Calculated properties

bare Co(0001), surface Co atom (bonded to 9 Co, and to O of the adsorbate; 0.1 Å above the adsorbate-free surface's top heavy atom; one of 3 alike) beside reacted N2O (split into N2 (on Co) and O (on Co)), coverage 1.19 per nm² by r2SCAN ΔSCF on r2SCAN+rVV10 geometries (remark: its calibration, in a metal, may not carry over; other products may be lower; about the mean of a spin-split line) -> Co 2p3/2 core-level binding energy (CLBE, Fermi-level reference, aligned to one measured peak) 778.45 eV